Simulation summary

| Formula | Space group | Case | Functional | Remark | Result |
|---|---|---|---|---|---|
| tetragonal Mg$_{12}$GaP$_{3}$N$_{4}$ | #123 | - | r2SCAN meta-GGA | - | calculated bandgap energy 0.00 eV |
| orthorhombic RhVO$_{4}$ | #74 | - | r²SCAN+U | - | ρ$_{calc}$ 5.81 g/cm³; decomposition energy ΔE$_{d}$ (compound minus competing phases) 30 meV/atom; density of states at the Fermi level 0.13 per eV per atom |
| tetragonal BeSiN$_{2}$ | #115 | temperature: 300, grain: 20 | r2SCAN meta-GGA | - | largest principal value of the r2SCAN BTE lattice thermal conductivity tensor at 300 K 324.73 W/m-K; average LTC at 300 K excluding isotope scattering, from r2SCAN Boltzmann transport calculations 296.58 W/m-K; proportion of heat-carrying phonon scattering due to four-phonon interactions in an r2SCAN BTE calculation at 300 K 2.2 %; r2SCAN BTE mean free path Λ$_{50}$ at 50% thermal conductivity accumulation at 300 K 160.0 nm; lattice thermal conductivity along the a axis at 300 K from the Boltzmann transport equation with r2SCAN 324.73 W/m-K; lattice thermal conductivity along the b axis at 300 K (BTE, r2SCAN) 324.73 W/m-K |
| hexagonal V$_{4}$P$_{3}$N | #194 | - | r2SCAN meta-GGA | - | incompressibility 177 GPa |
| triclinic Ag(C$_{3}$H$_{4}$N$_{2}$)$_{2}$(BF$_{4}$) | #2 | (100) facet | r²SCAN+D4 | - | surface energy γ 0.14 J/m² |
| Ag3CuSi2Te6 | P1 | - | strained cells' stresses (r²SCAN+rVV10) | - | longitudinal elastic constant supplied to AMSET 71 GPa |
| orthorhombic NdAsSe | #62 | - | r²SCAN+rVV10 | 4f levels left out | calculated bandgap energy 0.00 eV |
| RbCu2VTe4 | Ama2 | temperature: 300, bands: hse06, carriers: electrons, doping: 19 | AMSET without the carriers' screening of phonons (r²SCAN's bands fitted to HSE06's, with spin-orbit coupling) | - | AMSET-predicted Seebeck coefficient α at 300 K for 10¹⁹ cm⁻³ electron doping -402 uV/K; n-type PF_max at 300 K calculated with AMSET 2.7 μW/(cm K²); (S²σ)_max along the best-performing axis (n-type, T = 300 K, AMSET) 4.8 μW/(cm K²); AMSET n-type PF_best/PF_worst at 300 K and the optimal doping for the best axis 3.8; peak dimensionless figure of merit for electron carriers at 300 K with an assumed phonon thermal conductivity κ$_{ph}$ 0.08 |